Computed values

HSE06 predicts that the (010) surface of AuSr2N (space group P21/m) (7.8 Å film) (remark: doubtful: it includes the strain energy of another functional's geometry) has a surface formation energy of 0.46 J/m2. HSE06 gives the (100) surface of Ca2RbCl5 (space group Immm) (4.2 Å film) a surface formation energy of 0.15 J/m2. LDA predicts that the (010) surface of Cs2TiF4Cl2 (space group C2/m) (10.3 Å film) (remark: doubtful: it includes the strain energy of another functional's geometry) has a surface formation energy of 0.19 J/m2. LDA predicts that the (110) surface of IrV2Ti2 (space group I4/mmm) (8.6 Å film) (remark: doubtful: it includes the strain energy of another functional's geometry) has a surface formation energy of 2.76 J/m2.